Computed values

HSE06+D3 run on C2HgN2 (space group I-42d, tetragonal), +1.5% shear strain between [110] and [001] finished: computed band gap = 6.26 eV